Computed values

| Compound | Symmetry | Case | Functional | Remark | Result |
|---|---|---|---|---|---|
| Ge-I | - | N on a lattice site (N_Ge), defect charge -1, lattice constants taken from experiment | r²SCAN | - | Ge Bader charge averaged over 3 atoms located 1.9 Å from the center of the defect 0.51 e; net atomic charge from Bader analysis for one Ge atom 3.1 Å from the center of the defect 0.01 e; Ge Bader charge averaged over 2 atoms located 3.3 Å from the center of the defect -0.01 e; net atomic charge from Bader analysis for one Ge atom 3.4 Å from the center of the defect -0.01 e; Ge Bader charge averaged over 6 atoms located 3.9 Å from the center of the defect -0.01 e; Ge Bader charge averaged over 2 atoms located 4.0 Å from the center of the defect -0.01 e |
| Si0.5Ge0.5(100), with OH on each dimer's Si and H on its Ge, on alternate sides of the row | - | surface Ge atom (bonded to 2 Si and Ge, and to O of the adsorbate; 3.0 Å below the adsorbate-free surface's top heavy atom) beside reacted MoO2Cl2 (split into Cl2MoO (on Ge and H) and O (on Ge and Si)), coverage 0.82 per nm² | r²SCAN on r²SCAN+rVV10 geometries | one random arrangement of the alloy; other products may be lower | atoms-in-molecules (AIM) charge on Ge in the ground state 0.20 e; Bader charge on Ge in the core-hole state, including the charge of the hole -0.15 e |
| rutile GeO2 | P42/mnm | Si on Ge's site next to a vacancy of O, charge +2, atom: Ge with 5 O at 1.77 to 1.87 Å, 2.1 Å from the defect | r²SCAN | - | QTAIM atomic charge of Ge in the ground state 2.51 e; Bader charge difference Δq of Ge (defective minus pristine crystal) -0.07 e |